Simulation summary

compound	space group	system	method	remark	result
CaPaSb2	#166	-	r²SCAN	-	density 6.63 g cm⁻³; decomposition energy ΔEd (compound minus competing phases) -18 meV atom⁻¹; E_coh 4.34 eV atom⁻¹; DOS(EF) 0.16 per eV per atom
copper dichromate (CuCr2O7)	#15	-	r2SCAN+U+rVV10	-	bulk modulus 33 GPa
Gd5Bi3O12	#229	-	r²SCAN	the magnetic order is undecided	largest local moment 6.90 μB; μ_0M_s 0.25 T; energy advantage of parallel spin alignment over the best alternative arrangement -1.6 meV per magnetic atom
AlTa2O6	#136	-	r²SCAN	-	density 8.36 g cm⁻³; decomposition energy ΔEd (compound minus competing phases) 34 meV atom⁻¹; E_coh 7.13 eV atom⁻¹
nickel triphosphide (NiP3)	#204	temperature: 1200	PET-MAD, by classical dynamics	-	mean linear thermal expansion coefficient from 300 to 1200 K by molecular dynamics with a universal interatomic potential 11.1 ppm/K
Cs3Pt2	#148	-	r2SCAN+rVV10	-	density 6.67 g cm⁻³; decomposition energy ΔEd (compound minus competing phases) 195 meV atom⁻¹; E_coh 2.86 eV atom⁻¹
Ga2SeO6	#136	-	r²SCAN	-	net spin moment 0.00 μB per atom
MoO2Cl2	Cmc21	-	r2SCAN+rVV10	-	average volume per atom 20.4 Å³ per atom
Y6In3O2	#139	-	r²SCAN	-	bulk modulus 70 GPa
Hf6Sn3C4	P63/mmc	-	PBEsol	-	computed Eg 0.00 eV
GdSAt	Pmmn	-	r2SCAN+rVV10	-	exfoliation energy normalised by in-plane area 12.8 meV/Å^2; exfoliation energy without dispersion correction 2.6 meV/Å^2
strontium peroxide (SrO2)	#139	-	the study of doping limits (r2SCAN+rVV10, against HSE06's band edges)	-	EF − EV at the p-type doping limit -0.18 eV; upper limit of the Fermi level under n-type doping, measured down from the CBM 2.53 eV